DFT results

## bare Si(100), with buckled dimers (p(2×2)), O atom (bonded to S, and to Si of the surface; one of 2 alike) of intact adsorbed SO2, coverage 0.85 per nm²
PBEsol ΔSCF on r²SCAN+rVV10 geometries results
remark: not checked against measurements
O 1s core-electron binding energy shift (ΔCEBE) relative to O bound to S in an isolated SO2 molecule: -3.13 eV

## a-InGaZnO (In:Ga:Zn = 1:1:2), O atom (of a hydroxyl; neighbours Ga at 1.88 Å (which has 4 O), Zn at 2.04 Å (4 O); H at 0.981 Å; 0.98 Å from the defect) at interstitial H (charge +1; as a hydroxyl; nearest metals Ga at 2.3 Å, Zn at 2.4 Å, Ga at 2.7 Å, Zn at 2.9 Å and Ga at 3.6 Å)
HSE06 ΔSCF on r²SCAN geometries results
remark: a learned potential made the glass; without the cell's charged background, about 0.2 eV higher per unit of positive charge
O 1s core-level shift (CLS) from the mean O binding energy in the pristine film: 1.46 eV

## InGaZnO4 quenched into the amorphous state at 270 K ps⁻¹, O atom (neighbours Ga at 1.87 Å (which has 4 O), Ga at 1.88 Å (4 O), In at 2.20 Å (6 O)), pristine, quenched model 2
LAK ΔSCF on r²SCAN geometries results
remark: not checked against measurements; a learned potential made the glass
O 1s core-level shift (CLS) from the mean O binding energy in the pristine film: 0.21 eV

## In-Zn-O in the amorphous phase (In:Zn at. ratio 1:3), O atom (of a hydroxyl; neighbours Zn at 1.97 Å (which has 4 O), Zn at 1.99 Å (5 O), Zn at 2.02 Å (3 O); H at 1.014 Å; 1.01 Å from the defect) at interstitial H (charge -1; as a hydroxyl; nearest metals Zn at 2.2 Å, Zn at 2.3 Å, Zn at 2.4 Å, Zn at 2.6 Å and In at 2.8 Å)
HSE06 ΔSCF on r²SCAN geometries results
remark: a learned potential made the glass; it may ionize in a larger cell; metals trap two of the electrons, and in HSE06 such forms are almost never as stable as charge +1; without the cell's charged background, about 0.2 eV higher per unit of positive charge
O 1s core-level shift (CLS) from the mean O binding energy in the pristine film: 0.72 eV

## α-cristobalite SiO2(101) surface with 4.9 Si-CH3 groups per nm², O atom (in O3; bonded to O, and to C of the surface) of reacted O3 (turned into CH3O3 (with CH3 from the slab, on Si)), θ = 0.61 nm⁻²
r²SCAN ΔSCF on r²SCAN+rVV10 geometries results
remark: not checked against measurements; other products may be lower; less sure, as electrons probably drifted into a level that the hole pulls down
O 1s core-electron binding energy shift (ΔCEBE) relative to O bound to O in an isolated O3 molecule: -2.73 eV
core-hole screening component of the O 1s XPS shift relative to O-bonded O in gaseous O3: -1.56 eV

## Ga2O3 in the amorphous state, O atom (neighbours Ga at 1.86 Å (which has 5 O), Ga at 1.89 Å (4 O), Ga at 1.91 Å (5 O); 2.31 Å from the defect) at an O vacancy (charge +2; the missing O was bonded to 4 Ga; nearest metals Ga at 1.9 Å, Ga at 2.1 Å, Ga at 2.4 Å, Ga at 2.6 Å and Ga at 3.1 Å)
r²SCAN ΔSCF results
remark: not checked against measurements; a learned potential made the glass; without the cell's charged background, about 0.2 eV higher per unit of positive charge
O 1s core-level shift (CLS) from the mean O binding energy in the pristine film: 0.39 eV

## amorphous In-Ga-Zn oxide (In:Ga:Zn = 5:1:6), O atom (neighbours Zn at 1.94 Å (which has 5 O), In at 2.04 Å (6 O), In at 2.18 Å (4 O); 3.98 Å from the defect) at an O vacancy (charge 0; the missing O was bonded to 2 In, 1 Ga and 1 Zn; nearest metals Ga at 1.6 Å, In at 1.8 Å, Zn at 2.3 Å, In at 2.7 Å and In at 3.5 Å)
r²SCAN ΔSCF results
remark: not checked against measurements; a learned potential made the glass
O 1s core-level shift (CLS) from the mean O binding energy in the pristine film: -0.35 eV

## clean Si0.5Ge0.5(100)-p(2×2) with buckled dimers, O atom (in ClMoO2; bonded to Mo) of reacted MoO2Cl2 (split into ClMoO2 (on Ge and Si) and Cl (on Si)), θ = 0.82 nm⁻²
r²SCAN ΔSCF on r²SCAN+rVV10 geometries results
remark: not checked against measurements; one random arrangement of the alloy; other products may be lower; less sure, as electrons probably drifted into a level that the hole pulls down
O 1s core-electron binding energy shift (ΔCEBE) relative to O bound to Mo in an isolated MoO2Cl2 molecule: -2.64 eV
screening contribution to the O 1s binding energy shift with respect to O bound to Mo in gaseous MoO2Cl2: -2.81 eV